r2SCAN+SOC gives HfTi<sub>5</sub>N<sub>5</sub> [C2/m, no. 12] a DOS within ~0.4 eV of E<sub>F</sub> of 0.458 states/eV per atom. r2SCAN+SOC gives scandium digermanide [C2/c, no. 15] a DOS within ~0.4 eV of E<sub>F</sub> of 0.381 states/eV per atom. BEEF-vdW gives Co<sub>10</sub>MoWSi<sub>8</sub> [I4/mmm, no. 139] a DOS within ~0.4 eV of E<sub>F</sub> of 0.627 states/eV per atom, a spin polarization near the Fermi level of -2.98 % and a max. atomic spin moment m<sub>s</sub> of 0.539 μB. HSE gives N-site S in hexagonal nickel nitride (16.7% S substitution) a DOS within ~0.4 eV of E<sub>F</sub> of 0.323 states/eV per atom. GGA-PBEsol predicts that a neutral Si vacancy in Ti6Ge2Si [P31m] (54-atom cell) has a DOS within ~0.4 eV of E<sub>F</sub> of 0.769 states/eV per atom. r²SCAN predicts that NbVW<sub>2</sub> [F-43m, no. 216] has a DOS within ~0.4 eV of E<sub>F</sub> of 0.855 states/eV per atom. GGA-PBEsol gives a neutral Bi monovacancy in MgPt<sub>6</sub>Bi [P4/mmm, no. 123] (calculated in a cell of 32 atoms) a DOS within ~0.4 eV of E<sub>F</sub> of 0.686 states/eV per atom. HSE predicts that Mg<sub>3</sub>Ga [P-6m2, no. 187] (remark: doubtful) has a DOS within ~0.4 eV of E<sub>F</sub> of 0.357 states/eV per atom. GGA-PBEsol predicts that CrPt<sub>6</sub>Cu [Fm-3m, no. 225] has a DOS within ~0.4 eV of E<sub>F</sub> of 1.088 states/eV per atom, a spin polarization near the Fermi level of 19.89 % and a max. atomic spin moment m<sub>s</sub> of 2.302 μB. r2SCAN+SOC gives a neutral Zn monovacancy in Sr<sub>2</sub>AgZn [P4/mmm, no. 123] (calculated in a cell of 32 atoms) a DOS within ~0.4 eV of E<sub>F</sub> of 0.743 states/eV per atom. HSE gives A15 Mo<sub>3</sub>Al a DOS within ~0.4 eV of E<sub>F</sub> of 0.371 states/eV per atom. MGGAC gives ZrTiN2 [P4mm] a DOS within ~0.4 eV of E<sub>F</sub> of 0.391 states/eV per atom.